Computed values

| Compound | Space group | Method | Remark | Result |
|---|---|---|---|---|
| zinc-blende ZnTe(110)/perovskite YCrO<sub>3</sub>(100) junction | - | r2SCAN+rVV10 | - | work per unit area to separate the interface into two free surfaces 0.521 J/m^2; shortest film–substrate distance 1.97 Å; interface dipole Δ 0.485 eV |
| TaYO<sub>4</sub>–4H-SiC interface | - | r2SCAN with hybrid band edges | a learned potential made the glass; this method failed a lab check: barrier for electrons | conduction band offset (TaYO<sub>4</sub> relative to 4H-SiC) 0.308 eV |
| bcc Na(110)/orthorhombic ScGe(010) junction | - | r2SCAN+rVV10 | - | work per unit area to separate the interface into two free surfaces 0.696 J/m^2; shortest film–substrate distance 3.07 Å; contact potential difference Φ(Na) − Φ(ScGe) 0.201 eV |
| monolayer PtSeTe stacked on monolayer ZrSSe | - | r2SCAN+rVV10 with HSE06 band edges | unreliable, as it has next to no gap; this method failed a lab check: barrier for holes | valence-band edge of ZrSSe above that of PtSeTe -1.21 eV |
| Pnma LaAsTe(001) on R-3 MgTiO3(0001) | - | r2SCAN+rVV10 with HSE06 band edges | - | valence-band edge of LaAsTe above that of MgTiO<sub>3</sub> 4.55 eV; conduction-band edge of LaAsTe above that of MgTiO<sub>3</sub> -0.266 eV |
| tetragonal SrNi<sub>2</sub>As<sub>2</sub> | No. 139 | DFT (PBEsol) | - | net magnetization 0.00 μ_B/atom |
| GaAs<sub>1−x</sub>P<sub>x</sub> (x = 0.75)/Si<sub>1−x</sub>Ge<sub>x</sub> (x = 0.875) interface (substrate: GaAs<sub>0.25</sub>P<sub>0.75</sub>(110)) | - | HSE06 + SOC | - | valence-band edge of GaAs<sub>0.25</sub>P<sub>0.75</sub> above that of Si<sub>0.125</sub>Ge<sub>0.875</sub> -1.01 eV; calculated band gap of GaAs<sub>0.25</sub>P<sub>0.75</sub> 2.09 eV; calculated band gap of Si<sub>0.125</sub>Ge<sub>0.875</sub> 0.561 eV |
| cubic MgSe<sub>2</sub>(100)/cubic Ag<sub>2</sub>O(110) junction, lattice match 3 | - | r2SCAN+rVV10 | - | work per unit area to separate the interface into two free surfaces 0.913 J/m^2; shortest film–substrate distance 1.96 Å; interface dipole Δ 0.332 eV |
| matlockite-type PbBrF(001)/cubic InP(100) junction | - | r2SCAN+rVV10 | - | work per unit area to separate the interface into two free surfaces 0.491 J/m^2; shortest film–substrate distance 3.00 Å; interface dipole Δ -0.0218 eV |
| monolayer WSe<sub>2</sub> stacked on monolayer PbI<sub>2</sub> | - | r2SCAN+rVV10 | - | interface binding energy 11.8 meV Å⁻²; d<sub>int</sub> 3.66 Å; interface dipole Δ 0.0403 eV |
| Fm-3m NiSi2(110) on F-43m InSb(110) | - | r2SCAN+rVV10 | this method failed a lab check: work of separation | work per unit area to separate the interface into two free surfaces 0.929 J/m^2 |
| monolayer MgI<sub>2</sub> stacked on monolayer WSSe | - | r2SCAN+rVV10 | - | interface binding energy 12.4 meV Å⁻²; d<sub>int</sub> 3.69 Å; interface dipole Δ -0.0720 eV |
| TaN(110)–monolayer ZrNCl interface | - | r2SCAN+rVV10 with HSE06 band edges | the sheet didn't stay whole; this method failed a lab check: a barrier's change between two contacts, against spectra | n-type barrier height -0.251 eV; p-type barrier height 3.13 eV |
| δ-ZnCl<sub>2</sub>(010)/SiC(110) (F-43m) junction | - | r2SCAN+rVV10 | - | work per unit area to separate the interface into two free surfaces 1.25 J/m^2; shortest film–substrate distance 1.92 Å; interface dipole Δ 0.185 eV |
| phosphorene on ZrNI | - | r2SCAN+rVV10 with HSE06 band edges | this method failed a lab check: barrier for holes | valence-band edge of ZrNI above that of phosphorene -0.0180 eV |
| trigonal PtS<sub>2</sub>(0001)/tetragonal AgAlSe<sub>2</sub>(101) junction | - | r2SCAN+rVV10 | - | work per unit area to separate the interface into two free surfaces 0.276 J/m^2; shortest film–substrate distance 2.58 Å; interface dipole Δ -0.217 eV |
| PdGe on AlGaAs2(110) | - | r2SCAN meta-GGA | - | interface energy E<sub>int</sub> 0.937 J/m^2 |
| hexagonal PtSb(10-11)/orthorhombic YF<sub>3</sub>(010) junction | - | r2SCAN+rVV10 | this method failed a lab check: work of separation | work per unit area to separate the interface into two free surfaces 0.361 J/m^2 |
| tetragonal Ti<sub>5</sub>Se<sub>4</sub>(110)/tetragonal AlInAs<sub>2</sub>(100) [zincblende (110)] junction | - | r2SCAN+rVV10 | this method failed a lab check: work of separation | work per unit area to separate the interface into two free surfaces 0.562 J/m^2 |
| monolayer SnS stacked on monolayer BiI<sub>3</sub> | - | HSE06 with r2SCAN's spin-orbit shift | - | calculated band gap of BiI<sub>3</sub> 2.16 eV; calculated band gap of SnS 2.13 eV |
| orthorhombic AlTaO<sub>4</sub>(010)/monoclinic BiVO<sub>4</sub>(11-1) | - | r2SCAN+rVV10 with HSE06 band edges | - | valence-band edge of AlTaO<sub>4</sub> above that of BiVO<sub>4</sub> -0.509 eV; conduction-band edge of AlTaO<sub>4</sub> above that of BiVO<sub>4</sub> 1.34 eV |
| Ag2BaSnSe4(001) (I222)/CdSe(11-20) (P63mc) | - | r2SCAN+rVV10 | - | work per unit area to separate the interface into two free surfaces 0.632 J/m^2; shortest film–substrate distance 2.70 Å; interface dipole Δ -0.0589 eV |
| hexagonal BN(0001)/Ruddlesden-Popper Ba<sub>2</sub>ZrS<sub>4</sub>(101) | - | r2SCAN+rVV10 with HSE06 band edges | - | valence-band edge of BN above that of Ba<sub>2</sub>ZrS<sub>4</sub> -1.27 eV; conduction-band edge of BN above that of Ba<sub>2</sub>ZrS<sub>4</sub> 2.88 eV |
| InSe on GaS | - | r2SCAN+rVV10 with HSE06 band edges | - | conduction-band edge of InSe above that of GaS -0.528 eV |